Simulation summary

Within r2SCAN on HSE06 geometries, the Al-Ta pair (Al_Zr–Ta_Zr) in monoclinic zirconium dioxide (charge +1, spin 1/2, about C1 symmetry, nucleus: Zr with 7 O at 2.04 to 2.36 Å, 2.36 Å from the atom with the most spin) (remark: a lower, rearranged state exists; the isotropic part is numerically unsure by about 3 MHz; the isotropic part lacks core polarization; in a test radical the isotropic part was over 25% off the all-electron value) is found to have an a_iso(⁹¹Zr) of 8.24 MHz.